Computed values

the gas-phase dissociative electron attachment e⁻ + GeHFCl2 → GeHCl2⁻ + F; PBE0-D3(BJ)//ωB97X-D3(BJ) (remark: not checked against measurements); thermochemical onset at 0 K 2.17 eV
cubic scandium(III) oxide (Ia$\bar{3}$, #206), $\mathrm{Ti_{Sc}}$, Wyckoff 8a site, 6-fold coordinated by O, mean neighbour distance 2.12 Å; r²SCAN with HSE06 band edges (remark: this method missed its lab check); maximum stable charge state, q$_{max}$ 1 e; minimum stable charge q$_{min}$ -1 e